Computed values

Task: estimate the r2SCAN result for a film, in (110) orientation, of Mg2Sc2MnS6 (thickness ≈ 10 Å, indices referred to the ordered cell, Te substituted for the outermost S).
Answer: E_vac − E_CBM 4.31 eV

Q: What does r²SCAN+D3(BJ) give for monoclinic Sr2SnO2S2(010) surface (C2/m) (5.7 Å thick layer)?
A: The E_vac − E_CBM is 2.06 eV.

Task: estimate the r²SCAN+D3(BJ) result for a freestanding sheet of monoclinic MgCdI4 (P2/m) (1L).
Answer: E_vac − E_CBM 3.85 eV

Q: What does HISS+SOC give for tetragonal BeCu2I4(101) surface (I-42m) (5.3 Å thick layer)?
A: The E_vac − E_CBM is 2.03 eV.

Q: What does optB88-vdW give for a freestanding sheet of monoclinic Hf2PtS3Se3 (Cm) (1L)?
A: The E_vac − E_CBM is 4.89 eV.

Q: What does PBEsol give for the (11-20) surface of HgZn4S3Te2 (R3m) (8.1 Å film)?
A: The E_vac − E_CBM is 4.06 eV.

Q: What does LDA give for tetragonal Sr2HfSnO6(100) surface (I4/m) (11.4 Å thick layer)?
A: The E_vac − E_CBM is 3.51 eV.

Q: What does TASK give for monoclinic strontium tellurate(010) surface (P2/c) (6.0 Å thick layer)?
A: The E_vac − E_CBM is 2.10 eV.

Q: What does PBEsol+D3(BJ) give for the (010) surface of imiterite (Ag2HgS2) (P21/c) (11.8 Å film)?
A: The E_vac − E_CBM is 4.44 eV.

Q: What does MS-B86bl give for trigonal GaSiO3(10-10) surface (P-31m) (8.1 Å thick layer)?
A: The E_vac − E_CBM is 3.83 eV.

Task: estimate the r2SCAN result for monoclinic In2Al3As5(010) surface (Cm) (4.1 Å thick layer).
Answer: E_vac − E_CBM 3.55 eV

Q: What does r2SCAN give for monoclinic CsBeCl3(110) surface (C2/m) (14.0 Å thick layer)?
A: The E_vac − E_CBM is 0.57 eV.